DFT results

According to r2SCAN+SOC, Zr substituting for Hf in Sc<sub>3</sub>HfPd<sub>4</sub> (space group R-3m) (substituted fraction x = 1/4) has a ΔE<sub>sub</sub> of 0.1 eV.
According to PBEsol, CoTi<sub>2</sub>Ge<sub>2</sub> (space group P4/mbm) has a bulk modulus K of 164 GPa.
According to MACE-MPA-0+D3(BJ) (machine-learned potential), Cu<sub>4</sub>Zn<sub>2</sub>Sn<sub>2</sub>TeS<sub>5</sub>Se<sub>2</sub> (space group P1) (intermediate pair configuration) has a defect–defect interaction energy (negative if attractive) of 0.027 eV.
According to HSE06, a (100) slab of ScTiTaO<sub>6</sub> (space group P4<sub>2</sub>nm) (film thickness 4.7 Å) has a theoretical band-gap energy of 5.0 eV.
At the HSEsol level, a (100) slab of PrSF (space group P4/nmm) (film thickness 3.9 Å) shows a net spin moment of 0.7 Bohr magnetons per atom.
At the optPBE-vdW level, a (001) slab of W<sub>3</sub>GaAl<sub>3</sub>Ge<sub>2</sub> (space group C2) (film thickness 20.0 Å) (remark: doubtful: it includes the strain energy of another functional's geometry) shows a specific surface energy of 1.9 J/m2.
At the r2SCAN level, a (10-10) slab of Rh<sub>2</sub>Pd<sub>7</sub> (space group P-31m) (film thickness 8.2 Å) shows a density of states N(E) averaged over approximately E<sub>F</sub> ± 0.2 eV of 1.880 states/eV per atom.
At the r2SCAN level, Ba<sub>4</sub>Mg<sub>4</sub>Al<sub>3</sub>Ga (space group I4mm) shows a heat of formation of -0.2 eV per atom.
At the PET-OMat-S (machine-learned potential) level, a neutral Ca vacancy in CaAgF<sub>3</sub> (space group R3c) (30-atom simulation cell, with respect to the elemental phases) shows a defect formation enthalpy ΔH<sub>f</sub> of 9.3 eV.
At the MACE-MPA-0 (machine-learned potential) level, neutral interstitial Ge in SnGe<sub>8</sub>C (space group Cm) (30-atom simulation cell, with respect to the elemental phases) shows a defect formation enthalpy ΔH<sub>f</sub> of -0.8 eV.
At the r2SCAN level, the (110) surface of V2Rh3 (space group Immm) (6.5 Å film) shows a density of states N(E) averaged over approximately E<sub>F</sub> ± 0.2 eV of 0.848 states/eV per atom.
According to r2SCAN, Mo substituting for W in WMnFe<sub>4</sub> (space group F-43m) (substituted fraction x = 1/4) (remark: doubtful) has a length of lattice vector a of 6.720 Å, a mean dopant–neighbour distance over the 16 closest atoms of 2.823 Å and a relative variation of the volume per atom of 0.317 %.